DFT results

| Crystal | Method | d(Ni-Cl) for the reacting bond of reactant 1 [Å] | Mayer bond order in reactant 1 of the Ni–Cl bond involved in the reaction | Ni partial charge in the first reactant (Hirshfeld scheme) [e] | Length of the reacting H–N bond in the second reactant [Å] | Mayer bond order in reactant 2 of the H–N bond involved in the reaction |
|---|---|---|---|---|---|---|
| gas-phase formation of Ni(NH2NH)Cl and HCl from NiCl2 and N2H4 by protonolysis | ωB97X-D3(BJ) | 2.07 | 1.15 | 0.41 | 1.02 | 0.99 |